First-principles data

Calculations on AlRhF6 [Fm-3m] with r²SCAN yield a calculated bandgap of 1.83 eV. Calculations on HfTa2O7 [Ima2] with r²SCAN yield a calculated bandgap of 3.40 eV.